Hf2TiNi [P4/mmm], (110) face, 8.8 Å thick film; HSE06; density of states within about 0.2 eV of the Fermi level 0.811 states/eV per atom